Computed values

Within r2SCAN+rVV10, Rb2MnSnTe4 in Fddd, orthorhombic is found to have a magnetic moment per atom of 0.00 Bohr magnetons per atom.

Sc5Pt2Au2 in Cmce, orthorhombic was studied in r²SCAN, where its magnetic moment per atom equals 0.09 Bohr magnetons per atom.

KCuRhBr6 in C2, monoclinic was studied in r2SCAN+rVV10, where its magnetic moment per atom equals 0.11 Bohr magnetons per atom.

Hägg carbide (Fe5C2) was studied in r²SCAN, where its magnetic moment per atom equals 1.62 Bohr magnetons per atom.

La10Sn3Sb3 in P-62m, hexagonal was studied in r²SCAN, where its magnetic moment per atom equals 0.40 Bohr magnetons per atom.

LaCo2BC in Cmcm was studied in r²SCAN, where its magnetic moment per atom equals 0.00 Bohr magnetons per atom.

Within r2SCAN+U, Li2Mn3Cl8 in Cmce, orthorhombic is found to have a magnetic moment per atom of 0.00 Bohr magnetons per atom.

NaAgIrF6 in P-31c, trigonal was studied in r²SCAN, where its magnetic moment per atom equals 0.11 Bohr magnetons per atom.

Within r2SCAN+U+rVV10, cesium manganese tribromide (CsMnBr3) in P6_3/mmc, hexagonal is found to have a magnetic moment per atom of 0.00 Bohr magnetons per atom.

Within r²SCAN, Ti2Ta in P6/mmm, hexagonal is found to have a magnetic moment per atom of 0.00 Bohr magnetons per atom.

Within r²SCAN, Pu3Au4Zn2 in C2/m, monoclinic is found to have a magnetic moment per atom of 0.00 Bohr magnetons per atom.

Sr2HgNpO6 in C2/m, monoclinic was studied in r²SCAN, where its magnetic moment per atom equals 0.00 Bohr magnetons per atom.

Within r2SCAN+U+rVV10, NaTl3VCl6 in R-3m is found to have a magnetic moment per atom of 0.00 Bohr magnetons per atom.

Within r2SCAN+rVV10, CrMoSe2S2 in P-6m2, hexagonal is found to have a magnetic moment per atom of 0.00 Bohr magnetons per atom.

Within r²SCAN, Sr5Ru2N6 in C2/c, monoclinic is found to have a magnetic moment per atom of 0.00 Bohr magnetons per atom.

Within r2SCAN+U, ZnMnSnO4 in Imma, orthorhombic is found to have a magnetic moment per atom of 0.00 Bohr magnetons per atom.